Within DFT-PBEsol, a thin film exposing the (110) face of MgY2Sc (~7 Å thick, outermost Mg replaced by Al) is found to have a D(E) averaged from about 0.2 eV below to about 0.2 eV above EF of 1.520 states/eV per atom.
SrMgPdGe2 (I-4m2) was studied in optB86b-vdW, where its D(E) averaged from about 0.2 eV below to about 0.2 eV above EF equals 0.340 states/eV per atom.